Simulation summary

[DFT-r2SCAN] Cu2BaSe2 in P-3m1: distance to the next valence band = 0.00 eV
[DFT-r2SCAN] Ba3Sb2O6 in P-1: distance to the next valence band = 0.19 eV
[DFT-r2SCAN] RbPN2 in C2/c: distance to the next valence band = 1.34 eV
[r2SCAN+rVV10] BeCs2Br4 in Pnma: distance to the next valence band = 0.00 eV
[DFT-r2SCAN] PrCuS2 in P21/c: distance to the next valence band = 0.00 eV
[DFT-r2SCAN] Pb2Li3NaO6 in C2/m: distance to the next valence band = 0.00 eV
[r2SCAN+rVV10] RbK2NaBr4 in Cmcm: distance to the next valence band = 0.00 eV
[DFT-r2SCAN] WIn2O6 in P42/mnm: distance to the next valence band = 0.20 eV